| crystal | symmetry | case | functional | remark | ionization energy [eV] | experimental value |
|---|---|---|---|---|---|---|
| InAl₂PAs₂ (100) surface | No. 119 | 6.1-Å-thick slab | revTPSS | - | 5.15 | - |
| Hf₂N₂ClBr | No. 160 | two-dimensional crystal, 1L | LDA | doubtful | 6.27 | - |
| In2GaPAs2 | Imm2 | (100) surface, 6.3 Å film | PW91 | - | 5.05 | - |
| Sn₂GeSeTe₂ (112̄0) surface | No. 156 | 6.4-Å-thick slab | HSE06@PBE | - | 4.63 | - |
| ordered Sb₂S₁.₅Te₁.₅ | No. 8 | two-dimensional crystal, 2L | r2SCAN+D3(BJ) | doubtful | 4.61 | - |
| ZrPtS₂Se₂ | No. 6 | two-dimensional crystal, 2L | MS2 | doubtful | 5.40 | - |
| GaAl₂As₂Sb (010) surface | No. 8 | 8.4-Å-thick slab | HSE06 | - | 5.52 | - |
| Si2GeSn | P3m1 | (11-20) surface, 6.2 Å film, hydrogen-capped | GGA-PBE | - | 5.09 | - |
| ZnO | F-43m | (110) surface, 9.8 Å film | GGA-PBE | - | 5.99 | ZnO (P63mc): ionisation energy 7.82 eV (photoemission threshold) |
| ZnGeN2 | R3m | (11-20) surface, 4.8 Å film | GGA-PBE | - | 5.61 | - |
| CaCdAsBr (112̄0) surface | No. 187 | 9.6-Å-thick slab | PBE+D3(BJ) | - | 4.46 | - |
| 2H-SnS₂ | No. 164 | two-dimensional crystal, 4L | HSE06@PBE | - | 7.16 | SnS2 (P-3m1): ionisation energy 6.44 eV (single crystal, 300 K, slight surface contamination, possible band bending, XPS) |
| Ga2TeSe | R3m | sheet, 2 layers | vdW-DF2 | doubtful | 4.75 | - |
| HfTiO4 | P21/m | (010) surface, 3.6 Å film | HSEsol | doubtful: the cells may differ in a second way, such as a distortion that only some of them made, so their differences needn't come from the stated change | 8.97 | - |
| β-GaSe | P63/mmc | sheet, 2 layers | PBEsol+D3(BJ) | - | 5.46 | GaSe (phase not stated): ionisation energy 5.4 eV |
| ordered Ba₀.₅Sr₀.₅F₂ (100) surface | No. 129 | 8.4-Å-thick slab | GGA-PBEsol | - | 6.48 | - |
| Sb₂SeTe₂ | - | two-dimensional crystal | GGA-PBEsol | doubtful | 5.46 | - |
| rock-salt LiF (110) surface | - | 4.3-Å-thick slab | PBE+D3(BJ) | - | 6.83 | LiF (Fm-3m): ionisation energy 12.3 eV (approximate; called work function, vacuum level to valence band top) |
| WSeS | No. 12 | two-dimensional crystal, 4L | PBE+D3(BJ) | - | 4.91 | - |
| Cd₄HgSSe₄ (112̄0) surface | No. 160 | 4.3-Å-thick slab | GGA-PBE | - | 5.59 | - |
| Ta₂O₅ (010) surface | No. 65 | 19.5-Å-thick slab | r²SCAN | - | 5.86 | - |
| MgZn₄SeTe₄ (100) surface | No. 44 | 4.4-Å-thick slab | GGA-PBE | - | 5.46 | - |
| ordered Ga₀.₇₅Al₀.₂₅N (010) surface | No. 8 | 6.3-Å-thick slab | HSE06@PBE | - | 6.78 | - |
| monoclinic GeAs | - | two-dimensional crystal, 1L | r2SCAN+D3(BJ) | - | 5.48 | - |
| Sc₂AlN₃ (001) surface | No. 139 | 6.5-Å-thick slab | r²SCAN | - | 3.13 | - |
| ZrO2 | P42/nmc | (100) surface, 7.2 Å film | GGA-PBE | - | 5.99 | - |
| B2PSb | P3m1 | (11-20) surface, 3.5 Å film | GGA-PBEsol | - | 5.17 | - |
| hexagonal Na₃Sb (101̄0) surface | - | 4.6-Å-thick slab | HSE06@PBE | - | 3.16 | Na3Sb (P63/mmc): ionisation energy 3.1 eV (film, photoelectric threshold energy, photoemission threshold) |
| ordered Sc₀.₅In₀.₅N (110) surface | No. 123 | 9.0-Å-thick slab | HSE06 | - | 4.20 | - |
| Te (0001) surface | No. 152 | 6.0-Å-thick slab | GGA-PBEsol | - | 5.41 | Te (P3121): ionisation energy 4.9 eV (photoemission threshold) |
| orthorhombic InS (001) surface | - | 5.9-Å-thick slab | r2SCAN+D4 | - | 5.63 | - |
| 3C-SiC (110) surface | No. 216 | hydrogen-terminated film, 10.9 Å thick | GGA-PBE | - | 5.08 | - |